formula, case, method, remark, specific resistance added to the clean boundary's [fΩ m²], specific resistance [fΩ m²], mean electron reflection probability (incident from the (1 -4 1) grain) [%], mean electron reflection probability (incident from the (-11 -4 5) grain) [%], Landauer conductance per area [×10¹⁵ S/m²]
C interstitial at the asymmetric Σ27 (1 -4 1)/(-11 -4 5) grain boundary in bcc Mo (θ = 35.4°), "stability rank 28 (of 67 sites, from the most stable down) by ML interatomic potential, 0.79 solute atoms per nm² of area", LAK + Landauer transport, the same calculation in r2SCAN missed its lab check on pure metals' clean boundaries, 0.015, 1.01, 54.7, 53.9, 0.5370